Calculated properties

Calculations on an atomically thin sheet of CdSnSeTe (space group R3m) (4 layers thick) with r2SCAN+D3(BJ) yield an energy of cleavage of 0.3 J m⁻².